DFT results

SCAN run on Zr3MoRu2Si3 (#38), uniaxially strained by -1% along [001] (remark: doubtful: the average over energy may be far from the value at the Fermi level itself, and can even change the other way) finished: DOS within ~0.2 eV of EF = 0.325 states/eV per atom
DFT (LDA) run on NbPt2SSe5 (#156), pressure: 2 GPa finished: DOS within ~0.2 eV of EF = 0.348 states/eV per atom
MS0 run on Ba2CoAgN (P4/mmm) finished: DOS within ~0.2 eV of EF = 0.447 states/eV per atom
r²SCAN+rVV10 run on Rb2WBr2I4 (I4/mmm) (remark: doubtful: a missing or small moment may come from starting with too little spin, or none) finished: DOS within ~0.2 eV of EF = 1.118 states/eV per atom
WC run on Hf2N (#136) finished: DOS within ~0.2 eV of EF = 0.418 states/eV per atom
r²SCAN+SOC run on Ni3Sn (I4/mmm) finished: DOS within ~0.2 eV of EF = 0.605 states/eV per atom
DFT (LDA) run on V2MoSi2 (#127) finished: DOS within ~0.2 eV of EF = 0.881 states/eV per atom
DFT-r2SCAN run on LaCo2GeSb (#129) finished: DOS within ~0.2 eV of EF = 0.823 states/eV per atom, spin polarization ratio near the Fermi energy = -17.80 %, maximum atom-resolved spin moment = 1.227 μ_B
SCAN run on MoRu3 (Pmm2) finished: DOS within ~0.2 eV of EF = 0.859 states/eV per atom, average Fermi velocity = 4.715 10⁵ m/s
DFT-r2SCAN run on Ta5C3P2 (#166), uniaxially strained by +3% along [0001], zero transverse strain finished: DOS within ~0.2 eV of EF = 0.261 states/eV per atom, strain-induced change in total energy = 16.03 meV/atom, longitudinal stress in uniaxial tension (+) or compression (−) = 12.98 GPa
DFT-PBEsol run on TiSe (Pnma), +1.6% uniaxial strain along [001], other dimensions held finished: DOS within ~0.2 eV of EF = 0.554 states/eV per atom, strain-induced change in total energy = 2.233 meV/atom, longitudinal stress in uniaxial tension (+) or compression (−) = 2.855 GPa
AM05 run on AuZrP2 (P4/nmm) finished: DOS within ~0.2 eV of EF = 0.375 states/eV per atom
r²SCAN+SOC run on Ti3Zr3VBi2 (P-62m), on the lattice of Hf3Zr3VBi2 finished: DOS within ~0.2 eV of EF = 1.016 states/eV per atom
r²SCAN+SOC run on SrMgAg2In2 (P-3m1) finished: DOS within ~0.2 eV of EF = 0.394 states/eV per atom
DFT-r2SCAN run on Sc3InO (Pm-3m) finished: DOS within ~0.2 eV of EF = 0.661 states/eV per atom
DFT-HSE06 run on CoCuAs (#216) (remark: doubtful: a missing or small moment may come from starting with too little spin, or none) finished: DOS within ~0.2 eV of EF = 0.589 states/eV per atom